Calculated properties

At the rev-vdW-DF2 level, the band of the antisymmetric Hf-Cl stretch of Cl bonded to Hf (2 modes per cell) at the reacting site after the step O-H* + HfCl4 → O-HfCl3* + HCl on (0001) surface of α-quartz SiO2 bearing 9.7 geminal silanols per nm² (1.4 nm² per periodic cell) (remark: such values missed their lab check in r2SCAN+rVV10; the product may have lower forms; less sure, as it couples to atoms that were held) shows a harmonic wavenumber (intensity-weighted mean) of 360 cm-1.